| compound | system | theory | remark | effective U parameter (correlation energy) [eV] |
|---|---|---|---|---|
| nitrogen substituting for oxygen in amorphous indium gallium zinc oxide (In:Ga:Zn = 4:2:3) | host O site with Ga/Zn/Zn/In neighbours originally at 1.82/1.97/2.02/2.26 Å | DD-PBE0 | a learned potential made the glass; not checked against measurements, and a related check on crystals missed; a single hole may be bound too weakly; one site in one model | -0.20 |